Calculated properties

HISS run on BaV2CoO8(11-20) surface [No. 147], film thickness 7.7 Å finished: ionization potential = 8.47 eV
PBEsol run on MgNiO3(100) surface [No. 62], film thickness 5.1 Å finished: surface energy σ = 1.25 J/m2
PBEsol run on thortveitite (scandium disilicate) [No. 12], arsenic dopant on a scandium site, 1-in-8 replacement finished: theoretical largest Eg near the Fermi energy = 3.706 eV, theoretical energy of the lowest unoccupied state relative to the highest occupied state = 3.706 eV
MS-B86bl run on Ti6Ge2Si [No. 157], neutral titanium-on-germanium antisite defect, periodic cell with 54 atoms finished: DOS within ~0.4 eV of EF = 0.705 states/eV per atom
HSE06 run on trirutile-type nickel tantalate, magnesium dopant on a nickel site, 1-in-4 replacement finished: theoretical largest Eg near the Fermi energy = 4.445 eV, theoretical energy of the lowest unoccupied state relative to the highest occupied state = 4.445 eV, total spin magnetic moment of the cell = 6 μB, maximum spin magnetic moment on a single atom = 1.756 μB
HSE06 run on ScInS2 [R-3m], (11-20) surface, 5.5 Å film finished: EA = 3.33 eV
MS0 run on ordered Hf0.5Ti0.5Se2 [No. 7] (remark: doubtful) finished: electron band mass = 1.85 m_e
PBEsol+DMFT run on FePd3Au [C2/c], (001) surface, 4.5 Å film finished: maximum dynamically screened moment of a d shell in the paramagnetic state = 3.050 μB, largest instantaneous d-shell magnetic moment = 3.129 μB
PBEsol run on VW2Cr3 [No. 123] (remark: without LO-TO splitting) finished: highest Γ-point phonon frequency = 349 1/cm
r2SCAN+rVV10 run on chalcopyrite copper gallium diselenide, cadmium dopant on a copper site, 1-in-10 replacement (remark: doubtful: it includes the strain energy of another functional's geometry) finished: substitutional energy = 0.87 eV
PBEsol run on Mg6SSe5 [No. 12] (remark: without LO-TO splitting) finished: highest Γ-point phonon frequency = 334 1/cm
BLYP run on Ba2SrAg(010) surface [No. 62], film thickness 5.5 Å (remark: doubtful: it includes the strain energy of another functional's geometry) finished: surface energy σ = 0.44 J/m2